DFT results

[r2SCAN+D3(BJ)-ATM] K2MgSnS4 (I-42m) (remark: without LO-TO splitting): maximum zone-center phonon frequency (no LO-TO splitting) = 379 cm^-1
[PBEsol] CdIn2GeSbAs3 (Cm), +1.5% uniaxial strain along [010], other dimensions held (remark: doubtful: differences from other cells or methods may come from unequal k-meshes, smearings or other settings): lowest zone-center optical phonon frequency (negative if imaginary) = 41.58 cm^-1
[SevenNet-l3i5 (machine-learned potential)] Be₄ZnSe₅ (I-4m2, No. 119): mean atomic volume = 19 A^3/atom
[BLYP] Ti₄Cr (I4/m, No. 87), -1.5% equibiaxial strain in (001): mean atomic volume = 16 A^3/atom
[RPA@r2SCAN] In₂GaN₂As (P3m1, No. 156): formation energy from the elements = -0.1 eV per atom
[SG4] Y3PtAl3Si2 (P-62m): C33 = 208.4 GPa, C44 = 103.1 GPa, Poisson's ratio (Hill) = 0.224, polycrystalline longitudinal sound velocity = 5.917 km/s, aggregate shear-wave velocity V_S = 3.527 km/s, Debye temperature from elastic constants = 436.5 K
[r2SCAN] K2PbSe2O8 (R-3m), -2.4% biaxial strain in the (11-20) plane, other dimensions held: avg. NN distance r_NN = 1.858 Å, smallest first-neighbour distance of oxygen = 1.635 Å, maximum first-shell bond length around oxygen = 1.648 Å
[r2SCAN] Ga₂AlAs₃ (I-4m2, No. 119), +1% equibiaxial strain in (001) (remark: without LO-TO splitting): maximum zone-center phonon frequency (no LO-TO splitting) = 375 cm^-1
[PBEsol] CaInAlSe4 (I-4): static ε_r = 11
[MACE-MPA-0 (machine-learned potential)] Ca₄AsSbO (I4mm, No. 107) (remark: without LO-TO splitting): maximum zone-center phonon frequency (no LO-TO splitting) = 352 cm^-1
[TM] zinc(II) selenide (ZnSe), +1% equibiaxial strain in (110): calculated lowest direct bandgap = 1.496 eV; vs expt.: unstrained ZnSe (zincblende, F-43m): band gap = 2.7 eV (298 K)
[r2SCAN] chalcopyrite-type zinc tin phosphide, pressurized to 1 GPa: relative volume change = -1.292 %
[rigid-ion Morse (force field)] scheelite-type zirconium germanate, +1.6% (100) biaxial strain, out-of-plane dimension fixed: lowest zone-center optical phonon frequency (negative if imaginary) = 154.2 cm^-1
[HISS] AgCoPd₂As₂ (P-4m2, No. 115): density of states N(E) averaged over approximately E_F ± 0.2 eV = 0.377 states/eV per atom, electron spin polarization in an energy window around E_F = -9.20 %, maximum local spin moment = 2.538 μ_B
[rVV10] VSTe (P3m1), on the lattice of SnSTe: density of states N(E) averaged over approximately E_F ± 0.2 eV = 0.987 states/eV per atom, electron spin polarization in an energy window around E_F = 66.17 %, maximum local spin moment = 1.556 μ_B
[HSE06] rock-salt zirconium mononitride (Fm-3m, No. 225), +1.6% equibiaxial strain in (110): density of states N(E) averaged over approximately E_F ± 0.2 eV = 0.284 states/eV per atom, ⟨v_F⟩ = 11.66 10⁵ m/s